DFT results

Q: What does DFT-PBEsol give for an ordered alloy with Mg on 1 of 16 Si sites in Si in Fd-3m (neutral Si15Mg cell of symmetry F-43m, in shear on (111) along [11-2], other stresses relaxed) (remark: the structure may change to another form before the highest stress)?
A: The Cauchy shear stress at 22.8% shear strain is 3.46 GPa.